compound & system & theory & shortest bond from adsorbate Cl to surface Rh [Å] & shortest bond from adsorbate Si to surface Rh [Å] & longest Cl-Si bond length within the adsorbate [Å] \\
\hline
SiCl$_{2}$ on the (111) surface of rhodium precovered with 7.9 CO species per nm² & 1.01 nm² cell & rev-vdW-DF2 & 2.57 & 2.28 & 2.13 \\